PET-OMat-S (machine-learned potential) run on NbMo2 [P-3m1] (remark: without LO-TO splitting) finished: highest zone-center phonon frequency = 230 cm-1